DFT results

At the DFT-HSE06 level, Li2PbMnBr6 [R3, #146] shows a calculated minimum direct band gap of 4.38 eV and a calculated band gap with SOC of 3.58 eV.
At the DFT-r2SCAN level, YRhIrGe2 [I-4m2] shows an unscreened plasma frequency of 4.25 eV, an RMS Fermi velocity of 5.47 ×10⁵ m/s, a ρ0λ product of 17.2 ×10⁻¹⁶ Ω m², a minimum plasma frequency of 3.52 eV, a highest plasma frequency ωp in any direction of 5.42 eV and a ρ0λ along the best axis of 11.5 ×10⁻¹⁶ Ω m².
According to DFT-HSE06, Rb2NbCl6 [I4/mmm, #139] has a max. abs. magnetic moment per Nb atom (within atomic spheres) of 0.63 μB.
At the DFT-r2SCAN level, beta-DyAl3 [R-3m] shows an average imaginary part of the interband relative permittivity (800–2500 nm) of 41.
According to DFT-r2SCAN, ZnGa3As4 [I-42m, #121] has a reflectivity for light of wavelength 450 nm of 32 %, a reflectivity for light of wavelength 550 nm of 23 %, a reflectivity for light of wavelength 633 nm of 16 % and a reflectivity for light of wavelength 650 nm of 15 %.
At the r²SCAN+rVV10 shifted to the HSE06 gap level, K3GaSe3 [C2/m, #12] shows a long-wavelength refractive index of 2.00, an ε∞ of 4.00, an index of refraction at 589 nm of 2.09, a long-wavelength Δn of 0.086, an optical birefringence at 589 nm of 0.104 and a V-number of 15.
According to DFT-r2SCAN, Sr2Ru2Si2B [C2/m, #12] has a modulus of elasticity in shear of 43.4 GPa, an elastic modulus (E) of 107 GPa, a lateral contraction ratio ν of 0.23, a calculated density of 5.16 g cm⁻³, an incompressibility K of 60.0 GPa and a universal elastic anisotropy (AU) of 1.0.
At the DFT-r2SCAN level, Th2Ge [I4/mcm, #140] shows a reflectivity for light of wavelength 450 nm of 63 %, a reflectivity for light of wavelength 550 nm of 63 %, a reflectivity for light of wavelength 633 nm of 63 % and a reflectivity for light of wavelength 650 nm of 64 %.
According to DFT-HSE06, C17H16N2S3 [P-1, #2] has a calculated Eg of 3.75 eV.
According to DFT-r2SCAN, Na3Er3TeS8 [R-3m] (remark: 4f levels left out) has a hull distance of 17 meV per atom, a calculated density of 4.49 g cm⁻³ and a ΔHf (incl. SOC) of -1.698 eV atom⁻¹.
According to DFT-r2SCAN, HfAlB4 [Immm, #71] has a shortest B–B distance of 1.74 Å, a minimum Al–B interatomic distance of 2.46 Å and a minimum Hf–B interatomic distance of 2.47 Å.
At the DFT-r2SCAN level, Sc12Ni6Ge [Im-3, #204] shows a Bader partial charge averaged over Sc sites of 1.26 e, a Bader partial charge averaged over Ni sites of -1.95 e and a Bader partial charge averaged over Ge sites of -2.46 e.